DFT results

Formula & Case & Method & Remark & Result \\
\hline
Si & B$_\text{Si}$-O$_\text{i}$ complex, charge -1, C1 but nearly Cs symmetry, local vibrational mode: the 5th highest of 5 & r2SCAN & - & harmonic vibrational wavenumber 600 cm⁻¹; mode wavenumber in the harmonic approximation (defect B as B-10 rather than B-11) 623 cm⁻¹ \\
a-SiO$_{2}$ with 4.1 surface OH sites per nm² & band of the antisymmetric deformation of CH3 bonded to O (4 modes per cell) at the reacting site after the step O-H* + Si(nPr)(OMe)3 → O-Si(nPr)(OMe)2* + MeOH, 1.5 nm² cell & rev-vdW-DF2 & such values missed their lab check in r2SCAN+rVV10; one small patch, and a learned potential made the glass; the product may have lower forms & harmonic band position averaged over modes with intensities as weights 1448 cm⁻¹ \\
m-HfO$_{2}$ & N$_\text{O}$-Si$_\text{Hf}$ complex, charge +3, at a 3-fold site of O, C1 symmetry, local vibrational mode: the only one & PBEsol at r2SCAN's lattice & its lab check passed, but had no case like this & harmonic vibrational wavenumber 999 cm⁻¹ \\
β-Si$_{3}$N$_{4}$(0001) with 6.0 NH$_{2}$/nm² and 6.0 NH/nm² & loss peak (mostly the bend of NH bonded to two Si) in the infrared difference spectrum (after less before, reacting groups only, field normal to the surface, 20 cm-1 line width) of the step N-H* + MoF6 → N-MoF5* + HF, 1.5 nm² cell & r2SCAN+rVV10 & such values missed their lab check in r2SCAN+rVV10; the product may have lower forms & ω$_{harm}$ 1226 cm⁻¹ \\